{"formula": "Y7FeI12", "sg": "R-3", "case": "Ti substituting for Y (6-fold site), 1 in 14", "xc": "r2SCAN+rVV10", "net spin magnetic moment per cell [Bohr magnetons]": 1, "maximum site-projected spin moment [Bohr magnetons]": 1.936}